reaction Rh(MeCp)(chd)* → Rh(cyclo[C(CH2)CHCHCHCH])(chd)* + H* on Rh(111) precovered with 7.6 O per nm², 1.57 nm² cell, chd: 1,3-cyclohexadiene by r2SCAN+rVV10//rev-vdW-DF2 (remark: the same calculation in rev-vdW-DF2 missed its lab check on clean surfaces' barriers; the layer has a lower arrangement that the search missed; the barrier may be too high, as the path starts above the reactants' lowest state; the layer rearranges into a higher form than its reference, and a lower one may exist; the search may have missed a lower arrangement of the layer; any barrier to entering the layer is left out; the slab's lower magnetic state isn't used) → energy of the transition state relative to the gas-phase reactant -0.83 eV
elementary step Mo((CH₃)₃CN)2Cl₂* → Mo((CH₃)₃CN)Cl₂* + (CH₃)₃CN* on an O-precovered (11.4 nm⁻²) Mo(110) slab, slab cell with a surface area of 1.75 nm² by rev-vdW-DF2 (remark: this method missed its lab check on clean surfaces' barriers; the layer has a lower arrangement that the search missed; the layer rearranges into a higher form than its reference, and a lower one may exist) → energy of the transition state relative to the gas-phase reactant -1.08 eV
reaction Ru(C6H6)(chd)* → Ru(chd)* + C6H6* on Ru(10-15) precovered with 11.8 H per nm², 1.69 nm² cell, chd: 1,3-cyclohexadiene by r2SCAN+rVV10//rev-vdW-DF2 (remark: the same calculation in rev-vdW-DF2 missed its lab check on clean surfaces' barriers) → energy of the transition state relative to the gas-phase reactant -2.76 eV
reaction Ru(dmbd)(CO)3* → Ru(CO)3* + dmbd* on Al-terminated RuAl(100) precovered with 1.9 CH3CH(CH2)CH3 per nm², 1.61 nm² cell, dmbd: 2,3-dimethylbutadiene by rev-vdW-DF2 (remark: this method missed its lab check on clean surfaces' barriers; any barrier to entering the layer is left out; DFT didn't follow the whole path) → energy of the transition state relative to the gas-phase reactant -1.03 eV
reaction Ir(C2H4)2(Cp)* → Ir(C2H4)(Cp)* + C2H4* on Ir(211) precovered with 7.7 NH per nm², slab cell with a surface area of 1.82 nm² by RPBE//rev-vdW-DF2 (remark: the barrier may be too high, as the path starts above the reactants' lowest state; DFT didn't follow the whole path) → energy of the transition state relative to the gas-phase reactant 2.67 eV
reaction Si₃H₈* → SiH₃SiH₂* + SiH₃* on the Co/Si termination of CoSi(100) precovered by CH₂CHCH₂ at 3.4 per nm², slab cell with a surface area of 1.17 nm² by r2SCAN+rVV10//rev-vdW-DF2 (remark: the same calculation in rev-vdW-DF2 missed its lab check on clean surfaces' barriers; the barrier may be far too high, as the path may not begin at the reactant's lowest pose; the layer rearranges into a higher form than its reference, and a lower one may exist; a lower path, on which other bonds change too, may exist; the slab's lower magnetic state isn't used) → energy of the transition state relative to the gas-phase reactant 0.45 eV, energy of the transition state less that on the clean surface, both relative to the gas 3.97 eV
reaction Ti(N(CH3)2)2Cl2* → Ti(N(CH3)2)Cl2* + N(CH3)2* on Si-terminated C54-TiSi2(111) precovered with 7.3 CH3 per nm², slab cell with a surface area of 1.36 nm² by optB88-vdW//rev-vdW-DF2 (remark: the same calculation in rev-vdW-DF2 missed its lab check on clean surfaces' barriers; the layer has a lower arrangement that the search missed; the surface itself rearranges; counts from the reactant's rearranged layer; the top may be too high, as its layer is in a higher form than the reactant's; may include a further rebuilding of the surface; a lower path, on which other bonds change too, may exist) → energy of the transition state relative to the gas-phase reactant 2.66 eV
the reaction SiHCl3* → SiHCl2* + Cl* on Si-terminated NbSi2(10-12) precovered with 16.3 F per nm², 1.53 nm² cell by r2SCAN+rVV10//rev-vdW-DF2 (remark: the same calculation in rev-vdW-DF2 missed its lab check on clean surfaces' barriers; the layer has a lower arrangement that the search missed; the barrier may be too high, as the path starts above the reactants' lowest state; the surface itself rearranges; the layer rearranges into a higher form than its reference, and a lower one may exist; may include a further rebuilding of the surface) → energy of the transition state relative to the gas-phase reactant 4.11 eV